Calculated properties

## metathesis reaction AlF3 + In(CH3)3 → Al(CH3)F2 + In(CH3)2F in the gas phase
ωB97X-D3(BJ) results
length of the new aluminum–carbon bond in the first reaction product: 1.92 angstrom
MBO(Al–C) for the new bond in the first product: 1.13
Hirshfeld charge of Al in the first product: 0.73 e
In–F internuclear separation for the new bond in the second-listed product: 1.98 angstrom
Mayer bond order between the newly bonded In and F atoms in the second product: 0.78
Hirshfeld charge on In in the second product: 0.68 e

## Si–O bond-breaking reaction in NH3-assisted aqueous hydrolysis of a low-k organosilicate, modeled by the Si(OSiH3)(CH3)2-OSiH3 cluster, 3 extra explicit H2O, [etchant] = 1 M, associative pathway
r2SCAN-D4/SMD//B3LYP-D4 results
remark: this method missed its lab check; the change with temperature is unreliable
base-10 logarithm of the per-bond Eyring rate in s⁻¹ at 80 °C and an etchant concentration of 1 mol L⁻¹: -0.9

## HZO (HfZrO4) (Cmmm), Rh dopant on a Hf site
DFT-HSE06 results
remark: less sure for a partly filled d or f shell; an unsure finite-size correction; the host's gap may be too narrow
(−3/−5) CTL above the VBM: 4.96 eV
(−3/−5) CTL below the CBM: 0.40 eV

## a-InGaZnO (In:Ga:Zn = 2:1:2), O atom (bonded to 1 In, 1 Ga and 2 Zn; 3.23 Å from the defect) at interstitial H (charge -1; as a hydroxyl; nearest metals In at 2.6 Å, In at 2.6 Å, Zn at 2.8 Å, In at 2.9 Å and Zn at 3.1 Å)
DFT-r2SCAN results
remark: not checked against measurements; a learned potential made the glass; it may ionize in a larger cell; metals trap two of the electrons, and in HSE06 such forms are almost never as stable as charge +1; without the cell's charged background, about 0.2 eV higher per unit of positive charge; with the core hole its sign may differ
initial-state chemical shift of the O 1s binding energy from its mean in the defect-free film: 0.71 eV
initial-state O 1s core-level shift (CLS) from the same atom's binding energy in the pristine structure: -0.03 eV

## Si(100)-(2×1), with one H on each dimer atom, etch step (*Si)2(*SiH)CH + H(g) → (*Si)(*SiH)CH2 + *Si• (H• breaking the C-Si back bond, from the C side; C in place of the reacting Si atom), 1.18 nm² cell
r2SCAN+rVV10 results
new C-H bond length in the product: 1.11 angstrom

## N2H4 adsorbed on Ru(0001) precovered with 5.9 CH3 per nm², 1.02 nm² cell
rev-vdW-DF2 results
shortest N–Ru bond length between adsorbate and surface: 2.19 angstrom
N–H bond distance in the adsorbate: 1.03 angstrom
N–N bond distance in the adsorbate: 1.48 angstrom

## thermal ALD of ZrAl3 on Al-terminated D023-ZrAl3(110) from Zr(CH3O)(MeCp)2(CH3), then AlI3, then H2, doses: 10 Pa for 2 s then 100 Pa for 10 s then 100 Pa for 10 s, with 5 s purges
a mean-field microkinetic model on r2SCAN+rVV10//rev-vdW-DF2 (worse than guessing on published processes) results
remark: this model missed its lab check; the model has no sink for the precursor's carbon, so any that stays limits growth; saturation is unsure, as dense layers rebuild the surface; no growth of ZrAl3, with solid ZrC favoured; that may be false, as this functional puts deposition too far uphill
net Al loading per cycle at T = 100 °C: -0.0052 atoms/nm²
net Zr loading per cycle at T = 100 °C: 0.00 atoms/nm²
net Al loading per cycle at T = 200 °C: -0.018 atoms/nm²
net Zr loading per cycle at T = 200 °C: -0.0059 atoms/nm²
net Al loading per cycle at T = 300 °C: -0.011 atoms/nm²
net Zr loading per cycle at T = 300 °C: 0.00 atoms/nm²

## amorphous In-Ga mixed oxide with a molar In-to-Ga ratio of 2:1, O atom (bonded to 1 In and 2 Ga at 1.85 to 2.11 Å), quenched, defect-free, sample ID 5
r2SCAN with semicore states results
remark: such values missed their lab check; a learned potential made the glass
C_Q(¹⁷O): 5.36 MHz

## dissociation of adsorbed AlI3 into AlI2* and I* on the Al/Ni-terminated (110) surface of NiAl at a Cp precoverage of 3.7 nm⁻², A = 1.64 nm²
optB88-vdW//rev-vdW-DF2 results
remark: the same calculation in rev-vdW-DF2 missed its lab check on clean surfaces' barriers; the barrier may be too high, as the path starts above the reactants' lowest state; the saddle has no imaginary mode on a rigid slab; it binds differently on the clean surface; the clean surface's cell may differ in width; the clean surface's value is doubtful
TS energy shift, covered minus clean surface, gas-referenced: 2.03 eV

## gaseous PCl4, name: phosphorus tetrachloride
binary-encounter-Bethe (BEB) theory on G0W0 levels//ωB97X-D3(BJ) results
remark: not checked against measurements
Maxwellian EII rate coefficient at kT_e = 2 eV: 3.6e-16 m³/s
Maxwellian EII rate coefficient at kT_e = 3 eV: 3.2e-15 m³/s
Maxwellian EII rate coefficient at kT_e = 5 eV: 2.2e-14 m³/s
Maxwellian EII rate coefficient at kT_e = 10 eV: 1.2e-13 m³/s

## insertion RuCl2(CO)3(g) + SiF2(g) → Ru(SiClF2)Cl(CO)3(g)
PBE0-D3(BJ)//ωB97X-D3(BJ) (ωB97X-V for some structures) results
remark: the same calculation in ωB97M-V missed its lab check on activation energies; part of the path wasn't followed, so the barrier may be higher
298 K enthalpy of the transition structure for elementary step 2 of 2 on the singlet PES relative to infinitely separated reactants: -234.5 kJ mol⁻¹

## rupture of the Sc–O linkage of Sc(OH)2(H2O)–OSi(OH)3 (a molecular model of scandium silicate) on reaction with HCl in water, reactants plus 3 explicit H2O, preformed etchant complex conc. 1 M, incoming group attaches to the metal first
ωB97M-V/SMD//B3LYP-D4 results
remark: this method missed its lab check; includes the metal's uptake of water; the metal may hold too few waters; forms with a further bridge, which can be much lower, were left out
Gibbs free energy of the product complex relative to the separated reactants at 25 °C: -77.2 kJ mol⁻¹

## Al7BN8 (Cm), Pb on Al's site, an ordered alloy, on the 4b site with 4 N neighbours at a mean 1.90 Å, with the pure elements as reservoirs
rev-vdW-DF2 with HSE06 band edges results
remark: not checked against measurements
defect formation enthalpy with the Fermi energy at midgap: 6.31 eV
most stable charge state with the Fermi level at midgap: 1 e

## B at the coincidence heterointerface of Cu(111) on Si-terminated 3C-SiC(111), substituting for Cu 1.1 Å from the interface plane, one solute atom per 0.72 nm², matched at 13:9 surface cells, rotated by 13.9°, SiC strained by -1.4% and -1.4%
DFT-r2SCAN results
remark: not checked against measurements; an idealized interface, with no sites tried inside the SiC
impurity segregation energy, bulk Cu interstitial site as zero (negative = exothermic segregation): -0.43 eV

## hydroxylated m-ZrO2(-111) slab with 4.5 bridge-bonded OH per nm² of surface, surface Zr atom (bonded to 8 O; 1.9 Å below the adsorbate-free surface's top heavy atom) beside intact adsorbed Si(OEt)4, adsorbate coverage of 0.75 per nm²
r2SCAN+rVV10 results
remark: a bond of the surface opens
shortest Zr-O bond distance: 2.08 angstrom
longest Zr-O bond distance: 2.30 angstrom

## 3C-silicon carbide, Al dopant on a Si site adjacent to an Al dopant on a Si site, 3C polytype, charge -1, spin 1/2, about C2v symmetry, nucleus: Si with 4 C at 1.87 to 1.90 Å, 4.78 Å from the atom with the most spin, mean of 2 alike
DFT-HSE06 results
remark: the isotropic part lacks core polarization
²⁹Si A-tensor principal component of least magnitude: -0.56 MHz
median-magnitude eigenvalue of A(²⁹Si): 5.09 MHz
²⁹Si principal hyperfine coupling constant of largest magnitude: 5.69 MHz

## thermal molybdenum ALD on Mo(321) with allyl(cyclopentadienyl)molybdenum dicarbonyl followed by O2, doses: 10 Pa for 2 s then 100 Pa for 10 s, with 5 s purges
a mean-field microkinetic model on optB88-vdW//rev-vdW-DF2 (worse than guessing on published processes) results
remark: this model missed its lab check; the growth of metal is probably false, as such processes give oxides; every site acts as a step edge in the model; the precursor already loosens a ligand as it lands; the model has no sink for the precursor's carbon, so any that stays limits growth; saturation is unsure, as dense layers rebuild the surface; self-limited growth
net Mo loading per cycle at T = 400 °C: 2.8 atoms/nm²

## a-InGaZnO (In:Ga:Zn = 2:3:1), O atom (bonded to 2 In, 1 Ga and 1 Zn; 3.13 Å from the defect) at an O vacancy (charge +2; the missing O was bonded to 1 In and 2 Ga; nearest metals Ga at 1.9 Å, In at 2.0 Å, Ga at 2.2 Å, In at 2.9 Å and Ga at 3.6 Å)
HSE06 on r2SCAN geometries results
remark: such values missed their lab check; a learned potential made the glass; includes a lasting rearrangement of the glass
C_Q(¹⁷O): 3.19 MHz

## layer of atomic N on the Si-terminated MnP-type RhSi(011) surface, axis setting b < a < c, N density 5.1 atoms nm⁻²
BEEF-vdW on rescaled rev-vdW-DF2 geometries results
remark: the same calculation in rev-vdW-DF2 missed its lab check on pure metals; metastable, as a structure with another adatom moved lies lower
integral adsorption energy per N atom relative to gaseous NH3 − 3/2 H2, negative if exothermic: 1.60 eV

## α-cristobalite SiO2(101) with 4.9 single silanols per nm², band of the O-H stretch of OH bonded to Hf (the 3rd highest in wavenumber of 3 such; one mode per cell) at the reacting site before the step Hf-O-H* + InMe3 → Hf-O-InMe2* + CH4 (earlier: HfCl4 binds at O-H and loses Cl as HCl, then H2O replaces the grafted group's Cl with OH, releasing HCl (three times)), 1.6 nm² cell
r2SCAN+rVV10 results
remark: not checked against measurements
infrared band strength per cell for out-of-plane polarisation: 19 km/mol

## wurtzite GaN (P63mc), Ge on Ga's site next to Mn on Ga's site, in its lowest form at each charge
DD-r2SCAN results
remark: not checked against measurements
lowest principal value of the defect elastic dipole, q = +1, Fermi energy at the valence-band maximum (expansion positive): -5.5 eV
intermediate principal value of the elastic dipole tensor (positive = expansive) for charge state +1, Fermi level at the VBM: 3.6 eV
highest principal component of the elastic dipole tensor, P_max (charge state +1, Fermi level at the valence band maximum, positive for expansion of the host): 4.9 eV

## cubic scandia (Ia-3), Al diffusing interstitially, path: the lowest for long-range travel, charge +3
DFT-PBEsol results
remark: a rival form or path lies close; not checked against measurements
lowest eigenvalue of the saddle-point elastic dipole tensor relative to the orientation-averaged ground state (positive for lattice expansion): -10.4 eV
intermediate principal value of the saddle-point elastic dipole tensor relative to the orientation-averaged ground state (positive = expansive): 0.2 eV
maximum eigenvalue of the elastic dipole difference P_saddle − ⟨Pgs⟩, with ⟨ ⟩ the average over orientations (positive = expansive): 3.2 eV

## magnesium oxide (MgO) (Fm-3m), O vacancy defect adjacent to a Li dopant on a Mg site, charge 0, spin 1/2, about C4v symmetry, nucleus: Mg with 5 O at 2.03 to 2.09 Å, with the most spin
DD-PBE0 on HSE06 geometries results
remark: the isotropic part lacks core polarization
A_iso(²⁵Mg): -16.1 MHz
axial component b of the ²⁵Mg hyperfine tensor (A∥ = A_iso + 2b): -1.77 MHz

## HfSiO4 (I41/amd), Cu on Hf's site, charge -2, spin 1/2, about C2v symmetry, nucleus: Cu with 4 O at 2.06 to 2.11 Å, part of the defect and with the most spin
DFT-HSE06 results
remark: transition-metal guests' couplings missed their lab check; much of the isotropic part may be the PAW potential's error; the orbital term is left out, and may be large
⁶³Cu principal hyperfine coupling constant (smallest in magnitude): -87.8 MHz
⁶³Cu principal hyperfine coupling constant (intermediate in magnitude): 193 MHz
largest-magnitude principal ⁶³Cu HFCC: -871 MHz
core-shell contribution to the ⁶³Cu isotropic HFCC: -267 MHz

## bare anatase TiO2(101), band of the Ti-O stretch of O bonded to Hf and two Ti (mixed with the symmetric Hf-O stretch of O bonded to Hf and two Ti; one mode per cell) at the reacting site after the step HfCl4 → HfCl3* + Cl*, simulation cell of 1.2 nm²
DFT-PBEsol results
remark: the product may have lower forms
average interatomic distance in the bonds that stretch: 1.895 angstrom

## overall reaction WCl5(g) + (5/2) HCOOH(g) = W(s) + (5/2) CO2(g) + 5 HCl(g)
rev-vdW-DF2 results
remark: this method missed its lab check, putting depositions too far uphill
electronic energy of reaction: 0.74 eV
reaction free energy at 200 °C with each gas at 1 bar: -2.04 eV
reaction free energy at 300 °C with each gas at 1 bar: -2.53 eV
reaction free energy at 400 °C with each gas at 1 bar: -3.01 eV

## amorphous In-Ga-Zn oxide (In:Ga:Zn = 3:2:1), O atom (bonded to 1 In, 1 Ga and 1 Zn; to 2 In, 1 Ga and 1 Zn without the defect; 3.71 Å from the defect) at interstitial H (charge -1; as a hydroxyl; nearest metals Ga at 2.4 Å, In at 2.7 Å, Ga at 2.8 Å, Ga at 3.0 Å and Ga at 3.0 Å)
DFT-r2SCAN results
remark: not checked against measurements; a learned potential made the glass; metals trap two of the electrons, and in HSE06 such forms are almost never as stable as charge +1; without the cell's charged background, about 0.2 eV higher per unit of positive charge; with the core hole its sign may differ
initial-state chemical shift of the O 1s binding energy from its mean in the defect-free film: -0.10 eV
initial-state O 1s core-level shift (CLS) from the same atom's binding energy in the pristine structure: -0.22 eV

## N diffusion along the coincidence interface of Ru(0001) with TiN(001), 16:11 supercell match, relative rotation 4.3°, with the strain (3.1% and -0.2%) applied to TiN
RPBE results
remark: the same calculation in r2SCAN missed its lab check; an idealized interface
excess energy of N on a substitutional site over the most favorable N configuration there: 0.17 eV
energy of the N interstitial relative to the lowest-energy N configuration there: 0.00 eV

## InGaZnO4 (amorphous), one Ne atom, at one cell's bottleneck, in a ring of 2 Ga, 3 In, 1 Zn and 6 O atoms, centred 1.75 Å from the nearest atom of the undisturbed glass, closest contact Ne to O 2.27 Å, at the transition state
r2SCAN+rVV10 results
remark: a learned potential made the glass; bonds of the glass change; a lower path may be missing
largest harmonic wavenumber of the guest species with the host immobilized: 370 cm⁻¹
2nd highest harmonic eigenfrequency of the guest with the glass immobilised: 230 cm⁻¹

## carbon-doped polar orthorhombic Hf0.5Zr0.5O2 (space group Pca2_1), C on 3.12% of anion sites, compensating V_O on 3.12% of O sites, zero stress, single Hf16Zr16C2O60 SQS cell, homogeneous polarization switching with polar and spacer layers interchanged
HSE06 on r2SCAN+rVV10 geometries results
calculated bandgap energy (at the transition state): 3.31 eV

## niobium trialuminide (NbAl3) (I4/mmm), D0_22, constant P = 8 GPa, tension ∥ [100], other stress components relaxed, stress and strain relative to the hydrostatically compressed cell
DFT-r2SCAN results
separation of the niobium–aluminum neighbours most extended by the load at 12.5% applied tensile strain: 2.992 angstrom

## amorphous In-Ga-Zn oxide (In:Ga:Zn = 1:2:1), O atom (bonded to 2 In and 1 Ga; 3.56 Å from the defect) at interstitial H (charge +1; as a hydroxyl; nearest metals Ga at 2.4 Å, Ga at 2.4 Å, Zn at 2.6 Å, Zn at 2.7 Å and In at 2.8 Å)
LAK on r2SCAN geometries results
remark: such values missed their lab check; a learned potential made the glass
C_Q(¹⁷O): 4.53 MHz